First-principles data

With HISS, we obtain for Co at the Hf position in hafnium orthosilicate [I4_1/amd, no. 141] (net spin 3 μB at charge -2 and 2 μB at charge -3) (remark: the carrier changes its orbital on the way; such barriers missed their lab check, and real ones can be far lower) a classical capture barrier from the configuration-coordinate curves (electron capture at charge -2) of 0.14 eV and a Marcus capture barrier (electron capture at charge -2) of 0.13 eV.
Calculations on Pt-for-Ti substitution in amorphous Ti38B25N37 (mean over sites) with DFT-r2SCAN (remark: not checked against measurements; a learned potential made the glass; some hops differ from the host atom's; sites were chosen for an easy hop of the host's atom) yield a binding energy to a neighbouring Ti vacancy (positive if they attract) of -0.28 eV and an activation energy of the vacancy hop relative to Ti's own (barrier difference less binding) of 0.25 eV.
Calculations on ZnO, layered hexagonal, buckling suppressed by constraint, Be dopant on 8.33% of cation sites (clamped to the wurtzite phase's (0001) plane at +3% biaxial strain, one quasi-random Zn44Be4O48 cell) with r2SCAN+rVV10 yield a volume per cation site of 21.61 Å³, a c/a ratio of 1.422 and a mean in-plane stress (positive if tensile) of -6.0 GPa.
With r2SCAN+rVV10//rev-vdW-DF2, we obtain for the reaction Rh(cod)(Cp)* → Rh(cyclo[CCHCHCHCH])(cod)* + H* on Rh(211) precovered with 7.9 O per nm² (1.78 nm² cell, cod: 1,5-cyclooctadiene) (remark: the same calculation in rev-vdW-DF2 missed its lab check on clean surfaces' barriers; the surface itself rearranges; the layer rearranges into a higher form than its reference, and a lower one may exist; the slab's lower magnetic state isn't used) an energy of the transition state relative to the gas-phase reactant of -0.63 eV and an energy of the transition state less that on the clean surface, both relative to the gas of 2.75 eV.
With r2SCAN+rVV10, we obtain for polar orthorhombic (Pca21) ZrO2 with Pr on 12.5% of the cation sites and compensating vacancies on 3.12% of the O sites (stress-free, one quasi-random Zr28Pr4O62 cell) (remark: the polar phase is strongly distorted) a mean Bader charge of Pr of 2.22 e, a mean Bader charge of Zr of 2.68 e and a mean Bader charge of O of -1.35 e.
Calculations on ruthenium monosilicide [Pm-3m, no. 221] (in shear on (110) along [1-11], other stresses relaxed) with DFT-r2SCAN (remark: past the first instability in r2SCAN) yield a distance between the Ru-Si neighbours that the load stretches most (at 14% shear strain) of 2.720 Å, a distance between the Ru-Si neighbours that the load stretches most (at 17.5% shear strain) of 2.775 Å, a distance between the Ru-Si neighbours that the load stretches most (at 19.8% shear strain) of 2.812 Å, a distance between the Ru-Si neighbours that the load stretches most (at 21% shear strain) of 2.832 Å, a distance between the Ru-Si neighbours that the load stretches most (at 22.8% shear strain) of 2.860 Å and a distance between the Ru-Si neighbours that the load stretches most (at 24.5% shear strain) of 2.886 Å.
With r2SCAN on r2SCAN+rVV10 geometries, we obtain for one Ne atom in MgSiO3 in the amorphous state (at one cell's lowest site, centred 2.51 Å from the nearest atom of the undisturbed glass, closest contact Ne to Mg 2.49 Å) (remark: not checked against measurements; a learned potential made the glass; bonds of the glass change) a solution energy (from the free gas, negative if bound) of -0.01 eV.
With LAK ΔSCF on r2SCAN geometries, we obtain for an In atom (with a share of the trapped electrons; neighbours O at 2.11, 2.18 and 2.21 Å; nearest metal In at 2.88 Å; 1.95 Å from the defect) at an O vacancy holding one H (charge -1; as H on metal; the missing O was bonded to 3 In; nearest metals In at 1.9 Å, In at 2.0 Å, In at 2.4 Å, In at 3.0 Å and Ga at 3.5 Å) in non-crystalline In–Ga–Zn oxide with [In]:[Ga]:[Zn] = 3:2:1 (remark: not checked against measurements; a learned potential made the glass; metals trap two of the electrons, and in HSE06 such forms are almost never as stable as charge +1; without the cell's charged background, about 0.2 eV higher per unit of positive charge) a core-level In 3d binding-energy shift (relative to its element's mean in the defect-free film) of -0.18 eV.
With RPBE//r2SCAN+rVV10, we obtain for the etch step CHF3(g) → CHF2 (on 1 O) + F (on 1 W) (CHF3 breaking its C-F bond) on clean (001) facet of m-WO3 (1.08 nm² cell) (remark: not checked against measurements) an adsorption energy before reaction (negative if bound) of 0.22 eV, a reaction energy (from the separated reactants to the product) of 0.53 eV and an energy of the same dissociation (from the separated reactants to its lowest product found, which may be bonded otherwise than in the equation) of 0.75 eV.
With LAK ΔSCF on r2SCAN geometries, we obtain for a Ga atom (neighbours O at 1.84, 1.97, 1.99 and 2.19 Å; H at 1.56 Å; nearest metal Ga at 3.07 Å; 1.56 Å from the defect) at an O vacancy with one H 2.9 Å away (charge -1; as H on metal; the missing O was bonded to 2 Ga and 1 Zn; the metals nearest to the vacant site are In at 2.1 Å, In at 2.1 Å, Zn at 2.2 Å, Zn at 3.3 Å and Ga at 3.4 Å) in non-crystalline In–Ga–Zn oxide with [In]:[Ga]:[Zn] = 2:1:2 (remark: not checked against measurements; a learned potential made the glass; it may ionize in a larger cell; metals trap two of the electrons, and in HSE06 such forms are almost never as stable as charge +1; includes a lasting rearrangement of the glass; without the cell's charged background, about 0.2 eV higher per unit of positive charge) a core-level Ga 2p binding-energy shift (relative to its element's mean in the defect-free film) of 0.06 eV.
With DFT-PBEsol, we obtain for the band of the Si-O stretch of O bonded to Hf and Si (mixed with the Hf-O stretch of O bonded to Hf and Si; one mode per cell) at the reacting site after the step Hf-O-H* + AlMe3 → Hf-O-AlMe2* + CH4 (earlier: HfCl4 binds at O-H and loses Cl as HCl, then H2O replaces the grafted group's Cl with OH, releasing HCl (three times)) on α-cristobalite SiO2(101) surface with 4.9 single silanol groups per nm² (1.6 nm² cell) (remark: the product may have lower forms) a mean length of the stretching bonds of 1.622 Å.
Calculations on the Mg–Y complex (Mg_Hf–Y_Hf) in m-hafnium dioxide (charge -1) with DFT-r2SCAN yield a Bader charge of O (one atom 1.4 Å from the defect's centre) of -1.39 e, a Bader charge of O (one atom 1.7 Å from the defect's centre) of -0.75 e, a Bader charge of O (one atom 2.5 Å from the defect's centre) of -1.32 e, a Bader charge of O (one atom 2.7 Å from the defect's centre) of -1.38 e, a Bader charge of O (one atom 2.9 Å from the defect's centre, the lower in value of 2 sorts there) of -1.36 e and a Bader charge of O (one atom 2.9 Å from the defect's centre, the higher in value of 2 sorts there) of -0.77 e.